DFT results

When the Cr3Si/Si(001) metal-semiconductor junction, with interfacial Mg is calculated with r2SCAN, the interfacial energy per unit area (γ_int) is 1.69 J/m². When the NiAs2/GaN(10-10) metal-semiconductor junction is calculated with r2SCAN, the interfacial energy per unit area (γ_int) is 1.89 J/m². We ran r2SCAN on the LuSi/Si(001) metal-semiconductor junction, with interfacial Pt and found that its interfacial energy per unit area (γ_int) is 0.63 J/m². We ran r2SCAN on the V5Si3/InGaP2(110) metal-semiconductor junction and found that its interfacial energy per unit area (γ_int) is 1.29 J/m². When the NbGe2/InAlAs2(001) metal-semiconductor junction is calculated with r2SCAN, the interfacial energy per unit area (γ_int) is 1.17 J/m². We ran r2SCAN on Y2Au on AlGaN2(10-10) and found that its interfacial energy per unit area (γ_int) is -0.82 J/m². When the Ag/c-BN(110) metal-semiconductor junction is calculated with r2SCAN, the interfacial energy per unit area (γ_int) is 3.78 J/m². When the CaAg/AlN(10-10) metal-semiconductor junction is calculated with r2SCAN, the interfacial energy per unit area (γ_int) is 1.28 J/m². We ran r2SCAN on the Zr5Si3/Si(111) metal-semiconductor junction, with interfacial Te and found that its interfacial energy per unit area (γ_int) is 1.00 J/m². When the Ga/Ge(110) metal-semiconductor junction is calculated with r2SCAN, the interfacial energy per unit area (γ_int) is 0.57 J/m². When the YCo3/4H-SiC(0001) metal-semiconductor junction is calculated with r2SCAN, the interfacial energy per unit area (γ_int) is 1.30 J/m². When WSi2 on GaP(001) is calculated with r2SCAN, the interfacial energy per unit area (γ_int) is 1.85 J/m². We ran r2SCAN on Zr2Cu on GaSb(001) and found that its interfacial energy per unit area (γ_int) is -0.56 J/m². We ran r2SCAN on V3Si on Si(001), with segregated Au and found that its interfacial energy per unit area (γ_int) is 1.06 J/m². We ran r2SCAN on the Ti2Pd/AlGaN2(10-10) metal-semiconductor junction and found that its interfacial energy per unit area (γ_int) is 0.22 J/m². We ran r2SCAN on the Rh2Si/Si(111) metal-semiconductor junction and found that its interfacial energy per unit area (γ_int) is 0.29 J/m². We ran r2SCAN on Be5Au on AlN(000-1) and found that its interfacial energy per unit area (γ_int) is 1.05 J/m². We ran r2SCAN on the PtGe2/c-BN(110) metal-semiconductor junction and found that its interfacial energy per unit area (γ_int) is 3.83 J/m². We ran r2SCAN on ZrZn2 on AlN(10-10) and found that its interfacial energy per unit area (γ_int) is 1.60 J/m². When the PdGe/GaSb(110) metal-semiconductor junction is calculated with r2SCAN, the interfacial energy per unit area (γ_int) is 0.53 J/m². We ran r2SCAN on PdGa5 on AlGaN2(10-10) and found that its interfacial energy per unit area (γ_int) is 1.09 J/m². When the ZrSi2/F-terminated diamond(001) metal-semiconductor junction is calculated with r2SCAN, the interfacial energy per unit area (γ_int) is -2.46 J/m². We ran r2SCAN on the WSi2/Si(110) metal-semiconductor junction, with interfacial Mo and found that its interfacial energy per unit area (γ_int) is 1.20 J/m². We ran r2SCAN on the HfRh/AlGaAs2(001) metal-semiconductor junction and found that its interfacial energy per unit area (γ_int) is 0.57 J/m².